With LDA, we obtain for Sn2Pb2GeSTe4 (Imm2) a theoretical E_gap of 0.3 eV.
Calculations on AgCu₅ (P4/mmm, No. 123) with MACE-MPA-0 (machine-learned potential) yield a frequency of the lowest Γ-point optical mode (negative values denote imaginary frequencies) of 75.02 cm⁻¹.
Calculations on Fe₆SiGe₂(101̄0) (P6̄2m, No. 189) (t_film = 11.2 Å) with GGA-PBEsol yield a total magnetic moment per atom of 1.4 μB/atom.
With GGA-PBEsol, we obtain for ScPd₃Au₃ (R3̄, No. 148) a bulk modulus of 168 GPa.
With PET-OMat-S (machine-learned potential), we obtain for Mg(Al) in MnAl (Pm3̄m, No. 221) (1 in every 16 substituted) a substitution energy of 1.3 eV.
Calculations on neutral V(Zn) (next to 4 Sc and 4 Zr) in ScZr₂Zn₃ (P4/mmm, No. 123) (24-atom supercell, referenced to the pure elements) with r²SCAN yield a formation energy of 1.9 eV.
Calculations on Cs₂YbCl₄(100) (I4/mmm, No. 139) (t_film = 10.6 Å) with HISS yield an E_vac − E_CBM of 1.0 eV.
With HSE06@PBE, we obtain for Ga₆SbAs₅(101̄0) (P31m, No. 157) (t_film = 18.2 Å) an E_vac − E_CBM of 3.8 eV.
Calculations on the (11-20) surface of GaAl4N2As3 (R3m) (7.3 Å film) with vdW-DF3-opt2 (remark: doubtful: the cells may differ in a second way, such as a distortion that only some of them made, so their differences needn't come from the stated change) yield an E_vac − E_CBM of 3.9 eV.
With SG4, we obtain for As(S) in Ag₂CuSnS₄ (I4̄, No. 82) (with 25% arsenic) a density of states within about 0.4 eV of the Fermi energy of 0.519 states/eV per atom.
With GGA-PBEsol, we obtain for body-centered tetragonal Ga(110) (t_film = 6.0 Å) an electron work function of 4.5 eV. In the lab, Ga (Cmce) shows a work function of 4.1 eV.
Calculations on the (11-20) surface of NbRuGe (P-6m2) (6.4 Å film) with MGGAC yield an electron work function of 4.6 eV.
Calculations on neutral Sr(Bi) in SrAuBiSe₃ (P2₁/m, No. 11) (24-atom host supercell) with r²SCAN yield an average outward breathing displacement of the defect's nearest neighbours of 0.044 Å and a largest host-atom relaxation distance of 0.230 Å.
With HSE, we obtain for Sr₄SnO₆ (R3̄c, No. 167) a strong-absorption onset (α = 10 μm⁻¹) of 5.752 eV, an optical reflectivity at a wavelength of 589 nm of 9.301 %, a refractive index at a wavelength of 589 nm of 1.878, an extinction coefficient k at 589 nm of 0.000, a refractive index at a wavelength of 193 nm of 2.404 and an extinction coefficient k at 193 nm of 0.445.
With HSE12, we obtain for a sheet of Mo2SeTe3 (C2/m) (2 layers) a theoretical lowest direct band-gap energy E_dir of 1.643 eV.
With r²SCAN, we obtain for NaBa₃SrTa₃O₁₂ (R3̄m, No. 166) a CBM effective mass of 0.85 m0.
Calculations on TaNbW₂ (Fm3̄m, No. 225) with BEEF-vdW yield a density of states within about 0.4 eV of the Fermi energy of 0.776 states/eV per atom.
With r2SCAN-L, we obtain for V₁₀Mo (C2/m, No. 12) a density of states within about 0.4 eV of the Fermi energy of 1.514 states/eV per atom.
Calculations on TaMo₃S₆Se₂ (P6̄m2, No. 187) with r2SCAN+D3(BJ)+SOC yield a density of states within about 0.4 eV of the Fermi energy of 0.178 states/eV per atom.
Calculations on Ni(Si) in Sc₄SiTe₃ (I4/mmm, No. 139) (1 in every 4 substituted) with r²SCAN yield a lattice parameter a of 5.764 Å, a unit cell dimension c of 11.77 Å, an average bond length at the dopant site (6 nearest neighbors) of 2.648 Å and a volumetric strain based on volume per atom of 0.093 %.
Calculations on the (100) surface of WMoIrAg (Pmma) (8.9 Å film) with r2SCAN+SOC yield a density of states within about 0.2 eV of the Fermi energy of 0.751 states/eV per atom.
Calculations on neutral Arᵢ in CdIn₄Sb₄Se (Cm, No. 8) (30-atom host supercell) with GGA-PBEsol yield a theoretical HOMO-LUMO gap of 0.037 eV.
Calculations on Br(Se) in Ti₃NSe (Cmcm, No. 63) (1 in every 6 substituted) with r²SCAN yield a density of states within about 0.4 eV of the Fermi energy of 0.607 states/eV per atom.
Calculations on Ga substituting for Sc in AlB2-type ScB2 (P6/mmm) (12.5% Ga) with HISS yield a density of states within about 0.4 eV of the Fermi energy of 0.213 states/eV per atom.